First-principles data

With r2SCAN+rVV10, we obtain for a surface O atom (bonded to H and Hf, and to Zr of the adsorbate; 0.1 Å below the adsorbate-free surface's top heavy atom) beside the adsorbed product of the step O-H* + Zr(NMe2)4 → O-Zr(NMe2)3* + HNMe2 on hydroxylated (-111) surface of monoclinic HfO2 (2.3 terminal OH/nm², 2.3 bridging OH/nm², 2.3 H2O/nm²) (adsorbate coverage of 0.76 per nm²) (remark: the product may have lower forms) a bonded O–H distance of 0.96 Å, a bonded O–Hf distance of 2.16 Å and a substrate–adsorbate bond distance d(O–Zr) of 2.10 Å.